La,F-codoped polar orthorhombic ZrO₂ (Pca2₁) with La on 6.25% of cation sites and F on 3.12% of anion sites, stress-free boundary conditions, one quasirandom Zr₃₀La₂O₆₂F₂ simulation cell, whole-cell polarization switching that swaps polar and spacer layers by r²SCAN+rVV10 (remark: not checked against measurements) -> ferroelectric switching barrier 48.0 meV per formula unit, end-point energy difference of the switching path (final minus initial) at fixed dopant arrangement 30.7 meV per formula unit, ferroelectric polarization Ps along c, half of the total reversal 2P_s 48.1 μC/cm2